LiMgPb (P-62m) was studied in r2SCAN, where its density equals 5.75 g/cm³, its energy above competing phases equals 9 meV/atom, its cohesive energy equals 2.31 eV/atom and its states at Fermi level equals 0.21 per eV per atom.
BaZnH (No. 129) was studied in r²SCAN+rVV10, where its density equals 4.46 g/cm³, its energy above competing phases equals 214 meV/atom, its cohesive energy equals 2.31 eV/atom and its states at Fermi level equals 0.36 per eV per atom.
YBiTe3 (No. 160) was studied in optB86b-vdW, where its density equals 6.63 g/cm³ and its energy above competing phases equals 18 meV/atom. Measurements on YBiTe3 (Bi2Te2S type, R-3m) find a density of 6.7 g/cm³ (X-ray density).
Within r2SCAN, V2N (No. 58) is found to have a density of 6.22 g/cm³, an energy above competing phases of 12 meV/atom, a cohesive energy of 5.79 eV/atom and a states at Fermi level of 0.60 per eV per atom. When V2N (P-31m) is measured, the density is 5.99 g/cm³.
Within PBE, Sr3CuZnSb3 (No. 146) is found to have a density of 5.13 g/cm³, an energy above competing phases of 51 meV/atom, a cohesive energy of 2.94 eV/atom and a states at Fermi level of 0.15 per eV per atom.
NdReOsB2 (No. 43) was studied in r2SCAN, where its density equals 11.80 g/cm³ and its states at Fermi level equals 0.483 per eV per atom.
CaC2-type BaO2 was studied in r2SCAN, where its density equals 5.65 g/cm³, its energy above competing phases equals -208 meV/atom and its cohesive energy equals 4.66 eV/atom. In the lab, it shows a density of 5.43 g/cm³ (tetragonal).
Sb2SeI (No. 164) was studied in r²SCAN+rVV10, where its density equals 5.69 g/cm³, its energy above competing phases equals 45 meV/atom, its cohesive energy equals 2.64 eV/atom and its states at Fermi level equals 0.01 per eV per atom.